scalar-relativistic r²SCAN predicts that a two-atom system of uncharged Mg and Ti in free space (most stable electronic state found within the spin-unrestricted approach) has a net number of unpaired spins (1 Å apart) of 4, a net number of unpaired spins (1.1 Å apart) of 4, a net number of unpaired spins (1.2 Å apart) of 4, a net number of unpaired spins (1.5 Å apart) of 4, a net number of unpaired spins (1.6 Å apart) of 4 and a net number of unpaired spins (2 Å apart) of 4.
r²SCAN+rVV10 predicts that the PCl<sub>3</sub> adsorption complex on clean Co(0001) (non-dissociative adsorption, θ = 1.19 nm⁻²) (remark: at best metastable, as a reacted form is lower in r2SCAN+rVV10) has a net Bader charge on the adsorbate of -0.25 e, a work function change on adsorption of -0.23 eV and a magnitude of the adsorbate's Hirshfeld spin moment of 0.09 μB.
hybrid DFT (HSE06) gives A15 CoV<sub>3</sub> (r²SCAN geometry) a product ρλ of resistivity and mean free path (constant mean free path) of 16.1 ×10⁻¹⁶ Ω m².
ωB97M-V//ωB97X-D3(BJ) predicts that the gas-phase dissociative ionization e⁻ + Ti(iPr)(OMe)3 → Ti(iPr)(OMe)2 + OCH3⁺ (rearranged) + 2 e⁻ (remark: not checked against measurements) has a thermochemical threshold energy at 0 K of 11.47 eV.